With DFT (PBEsol), we obtain for La2TaNbO8 (C2) an a-axis length of 7.198 Å, a lattice constant b of 11.38 Å and a length of lattice vector c of 5.133 Å.